DFT results

Calculations on Au in P4132 with r²SCAN yield an E_form of 0.07 eV per atom.

Calculations on B5 Be1 Ti3 in P-62m, hexagonal with r²SCAN yield an E_form of -0.95 eV per atom.

With r²SCAN, we obtain for Co1 Fe2 Ni1 in Fm-3m, cubic an E_form of -0.08 eV per atom.

With HSE06+D3, we obtain for Ge1 Mg2 S3 in P21/m, monoclinic an E_form of -1.19 eV per atom.

With r²SCAN, we obtain for chalcopyrite BeSnP2 an E_form of -0.29 eV per atom.

Calculations on Co2 Pt1 in I4/mmm, tetragonal with r²SCAN yield an E_form of -0.04 eV per atom.

Calculations on Br3 K5 O2 in P4/mbm, tetragonal with r2SCAN+rVV10 yield an E_form of -1.66 eV per atom.

Calculations on Sc1 Se2 Te2 Y1 in C2/c, monoclinic with r²SCAN yield an E_form of -1.53 eV per atom.